With PBEsol, we obtain for lutetium silver sulfide (LuAgS2) (space group No. 141) (+1.6% biaxial strain in the (100) plane, other dimensions held) (remark: without LO-TO splitting) a highest-frequency Γ mode without LO–TO splitting of 296 cm^-1.